Ca3Au4Sn [R-3m], Pb substituting for Sn, 1 in 4 | optB88-vdW | average DOS within approximately ±0.4 eV of the Fermi level: 0.407 states/eV per atom